First-principles data

Crystal	Space group	Method	Remark	net magnetization [Bohr magnetons per atom]
Fe2As	P4/nmm, #129	r2SCANh	in its own antiferromagnetic order	0.00